{"compound": "rhombohedral In5GaAlN7", "space_group": "R3m", "system": "under uniaxial strain of -1.5% in the [0001] direction", "method": "GFN1-xTB (tight binding)", "mean atomic volume [A^3/atom]": 13}